DFT results

We ran r2SCAN on Co-for-Si substitution at the (211) twin boundary in C11b MoSi2 (solute swapped for a Si atom 3.4 Å from the plane of the boundary, one per 0.85 nm² of boundary area) (remark: not checked against measurements) and found that its segregation energy from a substitutional site in bulk MoSi2 (negative if bound) is -0.15 eV.